DFT results

With PBEsol, we obtain for orthorhombic As1 Bi1 F2 Sr2 Zn2 (space group Imma) a computed E_gap of 0.25 eV.
Calculations on a neutral Nb-on-Zr antisite in Zr2NbPt9 (space group P4/mmm) (24-atom cell) with r2SCAN yield a density of states within about 0.4 eV of the Fermi energy of 0.770 states/eV per atom.
With HSE06, we obtain for a neutral Ta monovacancy (VTa) (site 2 of 3) in orthorhombic Mo1 Ta3 (space group Pmma) (32-site supercell) a density of states within about 0.4 eV of the Fermi energy of 0.737 states/eV per atom.
Calculations on Pb substituting for Ge in HfGeO4 (space group I41/a) (1 in 4) with r²SCAN+rVV10 yield an energy of substitution of 3.61 eV.
With rev-vdW-DF2, we obtain for a neutral Ta monovacancy (VTa) in trigonal S2 Se2 Sn1 Ta1 (space group P-3m1) (24-atom supercell, referenced to the pure elements) a formation enthalpy of 3.21 eV.
With r2SCAN, we obtain for Nb substituting for In in L12 Pt3In (space group Pm-3m) (1 in 8) (remark: doubtful) an energy of substitution of -1.91 eV.
With r2SCAN, we obtain for Sb substituting for S (site 1 of 4) in SnMoS2Se2 (space group P1) (1 in 12) (remark: doubtful: it includes the strain energy of another functional's geometry) an energy of substitution of 0.36 eV.
With r2SCAN, we obtain for a (110) thin film of Al1 Co1 Ti1 V1 (thickness ~8 Å, Ga replacing the outermost Al atoms) (remark: doubtful) a computed E_gap of 0.00 eV.
With r2SCAN, we obtain for SrCaHgP2 (space group Cmc21) a mh* (harmonic average over directions) of 0.250 m₀.
With PBEsol, we obtain for tetragonal Rh6 Ta1 Ti9 (space group P4/mmm) (middle dopant pair) a density of states within about 0.4 eV of the Fermi energy of 0.910 states/eV per atom and an E(pair) − E(isolated defects) of 0.025 eV.
Calculations on tetragonal Ge1 Pd2 Si1 (space group P4mm) with HSE06 yield a density of states within about 0.2 eV of the Fermi energy of 0.202 states/eV per atom and a mean Fermi speed of 8.876 10⁵ m/s.
With HSE06, we obtain for Hg substituting for Na (site 2 of 2) in Na2SrSnI6 (space group R3) (1 in 6) a computed largest spacing between adjacent energy levels near the Fermi level of 1.764 eV, a computed energy of the lowest unoccupied state relative to the highest occupied state of 0.673 eV, a net μ_spin per cell of 1 Bohr magnetons and a maximum atom-resolved spin moment of 0.432 Bohr magnetons.
Calculations on a neutral Te monovacancy (VTe) in a sheet of Br1 Rh1 Te1 (36-site supercell) with r2SCAN (remark: doubtful: the moment doesn't fit the electron count, so bands are partly filled on this k-mesh) yield a net μ_spin per cell of 1 Bohr magnetons and a maximum atom-resolved spin moment of 0.464 Bohr magnetons.
With PET-OMAD-S (machine-learned potential), we obtain for MgHfZrPd (space group P4mm) a heat of formation of -0.41 eV per atom.
With vdW-DF2, we obtain for Hg at the Ga position (HgGa) (4-fold site) in orthorhombic Ca2 Ga3 Ir4 Ta1 (space group C222) (substituted fraction x = 1/9) a density of states within about 0.4 eV of the Fermi energy of 0.554 states/eV per atom.
With HSE06, we obtain for the (100) surface of Pb2HgS3 (space group C2/m) (6.0 Å film) a computed E_gap of 0.72 eV.